Calculated properties

Within a mean-field microkinetic model on RPBE//rev-vdW-DF2 (worse than guessing on published processes), thermal ALD of Ru on Ru(10-11) from Ru(C2H5)Cp(CO)2, then H2 (doses: 10 Pa for 2 s then 100 Pa for 10 s, with 5 s purges) (remark: this model missed its lab check; the model has no sink for the precursor's carbon, so any that stays limits growth; no growth of Ru, with solid C favoured; that may be false, as this functional puts deposition too far uphill) is found to have a net GPC (Ru, 200 °C) of 0.00 atoms/nm², a net GPC (Ru, 300 °C) of 0.00 atoms/nm² and a net GPC (Ru, 400 °C) of 0.00 atoms/nm².